Computed values

Co₂C in Pnnm / WC / average DOS within approximately ±0.2 eV of the Fermi level 0.930 states/eV per atom
bct Sn in I4/mmm, started as Immm / DFT-LDA / average DOS within approximately ±0.2 eV of the Fermi level 0.504 states/eV per atom / average electron speed at the Fermi level 16.06 10⁵ m/s / modulus of rigidity (Hill average) 12.57 GPa / isotropic Young's modulus in the Voigt–Reuss–Hill (VRH) scheme 35.07 GPa / energy referenced to the white-tin (A5) structure 66.66 meV per atom / VRH Poisson's ratio 0.395 [observed: Sn (beta (white tin), I41/amd): Poisson's ratio = 0.33; Sn (tetragonal, I41/amd): shear modulus = 20.4 GPa (polycrystal); Sn (β, I41/amd): Young's modulus = 49.9 GPa (293 K)]
BaIrO₃ in Pm3̄m / DFT (PBE) / average DOS within approximately ±0.2 eV of the Fermi level 0.880 states/eV per atom / spin polarization P close to the Fermi level -23.37 %
CuGaSSe in P3m1, +1% biaxial strain in the (11-20) plane / rVV10 / average DOS within approximately ±0.2 eV of the Fermi level 0.299 states/eV per atom / average electron speed at the Fermi level 2.440 10⁵ m/s
PtBi₂ in I4/mmm, -1% biaxial strain in the (001) plane / PBE+D3(BJ) / average DOS within approximately ±0.2 eV of the Fermi level 0.427 states/eV per atom / E(ε) − E(0) 2.000 meV per atom / mean in-plane stress (negative in compression) -1.274 GPa
Cd2AsBr in R-3m, on the lattice of Cd2AsI / DFT (PBEsol) / average DOS within approximately ±0.2 eV of the Fermi level 0.232 states/eV per atom / average electron speed at the Fermi level 5.582 10⁵ m/s
Ga2Al2N3P in Pmm2 / DFT-LDA / average DOS within approximately ±0.2 eV of the Fermi level 0.049 states/eV per atom / modulus of rigidity (Hill average) 80.94 GPa / isotropic Young's modulus in the Voigt–Reuss–Hill (VRH) scheme 208.3 GPa
GeSi₃C₃Sn in P3m1 / GFN1-xTB (tight binding) / average DOS within approximately ±0.2 eV of the Fermi level 0.105 states/eV per atom / modulus of rigidity (Hill average) 45.61 GPa / isotropic Young's modulus in the Voigt–Reuss–Hill (VRH) scheme 123.4 GPa / second-order elastic constant C11 233.5 GPa / second-order elastic constant C12 75.22 GPa / second-order elastic constant C13 97.77 GPa
TiW₂Ta₂ in Cm, -3.6% uniaxial strain along [001] / r2SCAN meta-GGA / average DOS within approximately ±0.2 eV of the Fermi level 1.036 states/eV per atom
Pt in Fm3̄m, at 8 GPa / r2SCAN meta-GGA / average DOS within approximately ±0.2 eV of the Fermi level 1.688 states/eV per atom / average electron speed at the Fermi level 4.439 10⁵ m/s / melting temperature Tm 1909 K [observed: Pt (Fm-3m) at ambient pressure: melting point = 1773 °C, or 2046 K (99.9% purity)]
Mg₄OsN₄ in P4̄3m / r2SCAN meta-GGA / average DOS within approximately ±0.2 eV of the Fermi level 0.440 states/eV per atom / spin polarization P close to the Fermi level -21.43 %
PdPtGe in Pm, +1.6% biaxial strain in the (010) plane / rSCAN / average DOS within approximately ±0.2 eV of the Fermi level 0.227 states/eV per atom
AgNiPI in R3m / DFT (PBE) / average DOS within approximately ±0.2 eV of the Fermi level 0.533 states/eV per atom / average electron speed at the Fermi level 3.328 10⁵ m/s
Fe₄Co₃Pt in P4/mmm / DFT (PBE) / average DOS within approximately ±0.2 eV of the Fermi level 0.969 states/eV per atom / spin polarization P close to the Fermi level -68.78 % / largest local magnetic moment (spin contribution) 2.821 μ_B
TaTi₂PdSi₄ in Pmmm, at 20 GPa / TPSS / average DOS within approximately ±0.2 eV of the Fermi level 0.590 states/eV per atom
SiSn in Pm3̄m / LAK / average DOS within approximately ±0.2 eV of the Fermi level 0.491 states/eV per atom / average electron speed at the Fermi level 15.36 10⁵ m/s / total energy with respect to the I4̄m2 structure 231.2 meV per atom